Task: estimate the DFT (r2SCAN) result for La2Rh3PtIn2 (P3m1).
Answer: nearest neighbours (Rh–In) 2.73 Å, nearest neighbours (Pt–In) 2.75 Å and nearest neighbours (La–Rh) 3.02 Å